First-principles data

* Y$_2$Rh$_2$In [P4/mbm]: PBE net spin moment 0.0 Bohr magnetons per atom
* CuMoCl$_4$ [R-3]: r2SCAN+rVV10 (remark: the magnetic order is undecided) net spin moment 0.0 Bohr magnetons per atom
* InBr [Pm-3m]: r2SCAN+rVV10 net spin moment 0.0 Bohr magnetons per atom
* NaLi$_5$F$_6$ [C2/m]: HSE06 net spin moment 0.0 Bohr magnetons per atom
* KCaGeS3 [Cm]: r2SCAN net spin moment 0.0 Bohr magnetons per atom
* Pr$_3$CBr$_5$ [P-1]: r2SCAN+rVV10 (remark: 4f moments left out) net spin moment 0.0 Bohr magnetons per atom
* LiBF$_4$ [I4$_1$/amd]: PBE net spin moment 0.0 Bohr magnetons per atom
* Nd3(OH)9·4H2O [Pm]: r2SCAN+rVV10 (remark: 4f moments left out) net spin moment 0.0 Bohr magnetons per atom
* BaCa$_2$Sb$_2$ [P-3m1]: r2SCAN+rVV10 net spin moment 0.0 Bohr magnetons per atom
* CsMnCl$_3$ [R-3m]: r2SCAN net spin moment 0.0 Bohr magnetons per atom
* CoAs2O6 [P-31m]: r2SCAN+U net spin moment 0.0 Bohr magnetons per atom
* ZnLi2B2O5 [No. 4]: r2SCAN net spin moment 0.0 Bohr magnetons per atom